Computed values

With GGA-PBEsol, we obtain for gold at the platinum position in PtLaMg in P4/nmm (1/8 substitution) a substitutional energy of 0.7 eV.
With r²SCAN, we obtain for the (311) face of L12 CuPd3 (slab thickness = 11.5 Å) a specific surface energy of 1.8 J/m2.